First-principles data

Compound; Space group; System; Method; Remark; me* [m_e]
C4H16Cl6N2Pt; Immm, #71; uniaxial [100] strain of -0.8%; r2SCAN+D3(BJ); doubtful; 1.67
BCaLiN2; I-4m2, #119; -; r2SCAN meta-GGA; -; 0.54